[PBEsol] rhombohedral Cd5SSeTe3 (R3m): bulk modulus B_0 = 46 GPa
[PET-MAD-S 1.6 (machine-learned potential)] monoclinic In2TlRbI2Cl2 (P2/m): bulk modulus B_0 = 16 GPa
[PBEsol] monoclinic Bi3SbTe6 (P2_1/m): bulk modulus B_0 = 28 GPa
[PBEsol] tetragonal AgNaC2 (P4/mmm): bulk modulus B_0 = 42 GPa
[PBEsol] MgLaIrSi2 (I-4m2): bulk modulus B_0 = 122 GPa
[r2SCAN] Mg4Hf4SbAs3 (Amm2): bulk modulus B_0 = 83 GPa
[PBEsol] YGeBi (Cmcm): bulk modulus B_0 = 69 GPa
[PET-OMAD-S (machine-learned potential)] InGa2PSb2 (Cm): bulk modulus B_0 = 52 GPa
[rVV10] trigonal Ga2InHg3Te3I3 (P31m): bulk modulus B_0 = 24 GPa
[PBEsol] monoclinic Zn2La2SiGe (C2/m): bulk modulus B_0 = 82 GPa
[PBEsol] tetragonal ordered PbS0.2Se0.8 (I4/m): bulk modulus B_0 = 55 GPa
[rVV10] monoclinic Bi4Sb2Se4Te5 (Cm): bulk modulus B_0 = 34 GPa
[r2SCAN] tetragonal AlMgIr2 (P4/mmm): bulk modulus B_0 = 206 GPa
[EAM (force field)] monoclinic Mo3Ti4 (Cm): bulk modulus B_0 = 156 GPa
[PET-OMat-S (machine-learned potential)] orthorhombic ZnCo2Sc2 (Immm): bulk modulus B_0 = 111 GPa
[HSE06] tetragonal GaInCo4Y4 (P4/m) (remark: doubtful: it relaxed to a cell whose proportions differ from the given one's by over 8%): bulk modulus B_0 = 64 GPa